Calculated properties

Task: estimate the PBEsol result for ZrTi$_3$Ge$_2$ (Fmm2, No. 42).
Answer: formation energy from the elements -0.64 eV per atom